the gas-phase ion-pair formation e⁻ + Te(SiMe3)F → TeF⁻ + SiMe3⁺ + e⁻ was studied in PBE0-D3(BJ)//ωB97X-D3(BJ) (remark: not checked against measurements), where its reaction threshold energy from thermochemistry at 0 K equals 6.96 eV.

A F_{i} center in aluminum [Fm-3m, No. 225] was studied in r²SCAN + defect scattering theory, where its residual resistivity increase per at.% of defects, dilute limit equals 2.75 μΩ cm per at.%.

The reaction O-SiH2I* + H2O + H2O → O-SiH2(OH)* + HI + H2O (co-reactant's ligand exchange; following O-H* + SiH2I2 → O-SiH2I* + HI; the grafted Si is bonded to one O of the surface) on hydroxylated α-cristobalite SiO2(101) with 4.9 single silanols per nm² (1.63 nm² cell) was studied in rev-vdW-DF2//r²SCAN+rVV10 (remark: r2SCAN+rVV10 missed its lab check on barriers; a higher saddle may lie on the way), where its Ea (relative to an intermediate) equals 0.59 eV, its saddle-point energy relative to the separated reactants equals -0.56 eV, its reverse activation energy from an intermediate equals 0.81 eV and its ΔE‡_overall, largest rise from any state to a subsequent one, desorption step included equals 1.30 eV.

Within HSE06 on r²SCAN+rVV10 geometries, polar orthorhombic Hf0.5Zr0.5O2 (space group 29) with a cation-site Te fraction of 12.5% (stress-free, one quasi-random Hf14Zr14Te4O64 cell, uniform polarization reversal through the tetragonal structure) (remark: not checked against measurements; the tetragonal structure is distorted) is found to have a polarization switching barrier of 68.6 meV per formula unit.

A Na_{Ga} center in wurtzite gallium(III) nitride (charge +1, spin 3/2, about C3v symmetry, nucleus: Ga with 4 N at 1.93 to 1.94 Å, 1.94 Å from the atom with the most spin, mean of 6 alike) was studied in DD-PBE0 on HSE06 geometries (remark: the isotropic part lacks core polarization), where its Fermi contact term for ⁶⁹Ga equals -32.0 MHz and its Ga-69 dipolar hyperfine constant A_dip (A∥ = A_iso + 2A_dip) equals 0.50 MHz.

Within rev-vdW-DF2, CH3CH2CH2CH2 adsorbed on Ir(211) is found to have a shortest adsorbate-to-substrate C–Ir bond distance of 2.10 Å, a shortest adsorbate-to-substrate H–Ir bond distance of 1.84 Å, an intra-adsorbate C–H bond length of 1.21 Å and a C-C bond length of the adsorbed species of 1.53 Å.

Within r²SCAN ΔSCF on r²SCAN+rVV10 geometries, a C atom (in C9H24HfN3; bonded to 3 H and C; one of 3 alike) of the adsorbed product of the step N-H* + Hf(NEtMe)4 → N-Hf(NEtMe)3* + HNEtMe on β-Si3N4(0001) (6.0 NH2/nm², 6.0 NH/nm²) (coverage 0.67 per nm²) (remark: its lab check passed, but had no case like this; the product may have lower forms) is found to have a C 1s core-level binding energy (CLBE, from the surface's pre-adsorption vacuum level, aligned to one measured peak) of 288.71 eV.

A Cl_{Si} center in diamond cubic silicon [Fd-3m, No. 227] (in its lowest form at each charge) was studied in DD-r²SCAN, where its relaxation volume ΔV_rel of the 0 charge state equals 12.5 Å³, its biaxial strain coefficient of the defect formation energy ((001) plane, tensile positive), lowest value over all orientations, charge state 0 equals -98 meV/%, its max. slope of formation energy vs. (001) biaxial tensile strain across orientational variants of the defect, charge 0 equals -96 meV/%, its dE_f/dε for uniaxial stress ∥ [110] (ε > 0 in tension, q = 0, min. over orientations) equals -64 meV/% and its strain sensitivity of the defect formation energy under [110] uniaxial tensile stress, signed maximum over orientations (q = 0) equals -28 meV/%.

Within r²SCAN+rVV10//rev-vdW-DF2, the bond scission of adsorbed CH2C(C)CH2 that gives CH2C(C)CH* and H* on molybdenum (111) (remark: not checked against measurements) is found to have a reaction energy for separately adsorbed reactants and products of -0.52 eV.

An O atom (in CO; bonded to C) of reacted W(CO)6 (split into C5O5W (on Co) and CO (on Co)) on bare Co(0001) (coverage 1.19 per nm²) was studied in PBEsol ΔSCF on r²SCAN+rVV10 geometries (remark: its lab check passed, but had no case like this; other products may be lower), where its EB(O 1s) (EF = 0, calibrated to one experimental line) equals 531.96 eV.

The (N_{O} + Sr_{Hf}) complex in monoclinic hafnium dioxide [P2_1/c, No. 14] (charge -1, at a 3-fold site of O, C1 symmetry, local vibrational mode: the only one) was studied in PBEsol at r²SCAN's lattice (remark: its lab check passed, but had no case like this; may lie within the host's longitudinal optical band), where its vibrational frequency in the harmonic approximation equals 847 1/cm.

The reaction Co* + 2 Cl* + CH3OH(g) → Co vacancy + CoCl(OCH3)(g) + HCl(g) at a top Co atom (originally bonded to 5 Cl) on (10-14) CoCl2 surface (1.49 nm² cell) was studied in r²SCAN+rVV10 (remark: this method missed its lab check on which materials etch), where its overall reaction energy per atom removed equals 3.47 eV.

Within HSE06 on r²SCAN geometries, an In atom (neighbours O at 2.14, 2.14, 2.17, 2.25, 2.28 and 2.47 Å; nearest metal Zn at 3.02 Å; 5.07 Å from the defect) at an O vacancy (charge +1; the missing O was bonded to 1 In and 2 Ga; nearest metals Ga at 1.7 Å, In at 2.2 Å, Ga at 2.5 Å, Zn at 3.0 Å and Ga at 3.5 Å) in low-density a-InGaZnO4 (ρ = 5.53 g/cm³) (remark: a learned potential made the glass; it may ionize in a larger cell; this form is never the stable one in HSE06) is found to have a s-channel spin population in the atom's projector augmented-wave sphere of 0.002 electrons, a p contribution to the atom's net spin in its projector augmented-wave (PAW) sphere of 0.001 electrons and a d-orbital spin population in the atom's PAW sphere of 0.000 electrons.

A V_{Ti} center in anatase (titania) (charge 0, spin 1, about C1 symmetry, nucleus: O with 3 Ti at 1.87 to 2.15 Å, 3.53 Å from the atom with the most spin) was studied in HSE06 hybrid DFT (remark: the state is in doubt), where its smallest-magnitude principal value of the ¹⁷O hyperfine tensor equals -0.09 MHz, its ¹⁷O HFC principal value Aii (second largest in magnitude) equals -0.27 MHz, its largest-magnitude principal value of the ¹⁷O hyperfine tensor equals -3.83 MHz and its core-polarisation term of the isotropic ¹⁷O HFCC equals 0.81 MHz.

Within rev-vdW-DF2 on r²SCAN+rVV10 geometries, the reaction C=C + HF → C(F)-CH of one molecule with one C=C bond in C96H54 model of a-C:H at 36 at% H (at one 1.35 Å bond picked for a low transition state, with the attacked C bonded to 3 C, and the double bond's other C to 3 C at angles of 109° and 115° to the bond) (remark: barely checked against measurements; the glass is a bond-switching model; probably about 0.2 eV too low, to judge by coupled cluster on molecules) is found to have a TS energy (relative to the isolated molecule and bare glass) of 0.60 eV and an activation barrier ΔE‡ referenced to the molecule's most stable precursor state at the bond of 0.94 eV.

An ordered monolayer of the carboxylic acid C3H6O2 (R-COOH → RCOO* + ½ H2, R = ethyl) on bare Ru(0001) surface (4.54 molecules per nm², 2 per cell) was studied in rev-vdW-DF2 (remark: not checked against measurements), where its energy change per molecule on reaction of the gas with the uncoated surface (negative if energy is released) equals -1.55 eV, its area-normalized reaction energy with respect to the uncoated substrate and the vapor (negative values favorable) equals -7.0 eV/nm² and its substrate work function before coating equals 5.33 eV.

Within ωB97M-V//ωB97X-D3(BJ), the gas-phase dissociative electron attachment e⁻ + TaCl5(OH2) → TaCl4(OH2) + Cl⁻ (remark: not checked against measurements) is found to have a reaction threshold energy from thermochemistry at 0 K of -0.04 eV.

Within r2SCAN meta-GGA, monoclinic (P21/c) HfO2 with Sn on 12.5% of the cation sites (stress-free, one quasi-random Hf28Sn4O64 cell) (remark: not checked against measurements) is found to have an energy difference from the polar Pca2_1 phase, E − E(Pca2_1) of -51.3 meV per formula unit.

Within rev-vdW-DF2, an ordered monolayer of the carboxylic acid C13H26O2 (R-COOH → RCOO* + ½ H2, R = dodecyl) on clean TiN(100) (3.2 molecules per nm², 2 per cell) (remark: this kind of calculation missed its lab check) is found to have a monolayer height, measured from the uncoated surface's highest atom to the molecules' highest atom with H omitted of 11.3 Å.

gaseous Sb(NMe2) (name: (dimethylamido)antimony) was studied in ωB97M-V//ωB97X-D3(BJ) (remark: a ground state's spin is unsure), where its Sb 5p weight in the hole orbital created by vertical ionization equals 62 %, its N 2p weight in the hole orbital created by vertical ionization equals 30 %, its H 1s weight in the hole orbital created by vertical ionization equals 6 % and its rms radius of the hole orbital for vertical ionization equals 2.0 Å.

The 10 O atoms (those within 4 Å of the defect) at interstitial H (charge -1; as H on metal; nearest metals Zn at 1.7 Å, Zn at 1.7 Å, Ga at 2.8 Å, Zn at 3.0 Å and In at 3.1 Å) in amorphous In-Ga-Zn oxide (In:Ga:Zn = 5:1:6) was studied in r2SCAN meta-GGA (remark: not checked against measurements; a learned potential made the glass; usually not the lowest form at this charge; without the cell's charged background, about 0.2 eV higher per unit of positive charge), where its site-averaged initial-state O 1s CLBE shift relative to the same sites without the defect equals -0.04 eV.

the dissociative attachment process e + ScCl3(NH3) → Cl⁻ + ScCl2(NH3) in the gas phase was studied in PBE0-D3(BJ)//ωB97X-D3(BJ) (remark: not checked against measurements), where its reaction threshold energy from thermochemistry at 0 K equals 1.71 eV.

Within r²SCAN+rVV10 on r²SCAN geometries, one impact of a neutral 48 eV Ar atom on graphite(0001) (incident along the normal, on a line that passes 0.08 Å from C at the top and 1.36 Å from C at the top, slab at 0 K, at the moment of the greatest force on the projectile) (remark: not checked against measurements; one trajectory, not a mean) is found to have a potential energy V (zero for the slab at rest with the projectile far away) of 21.78 eV.

a substitutional fluorine impurity (F_O) in amorphous In-Ga-Zn-O of composition In:Ga:Zn = 2:2:1 (mean over sites, Fermi level at the conduction band minimum, against ½F2 and ½O2) was studied in HSE06 (relaxed in HSE06) (remark: a learned potential made the glass; not checked against measurements; some sites trap no further electrons; some of its traps are shallow in r2SCAN, and may ionise in a larger cell), where its defect formation energy, q = -1 equals 0.37 eV.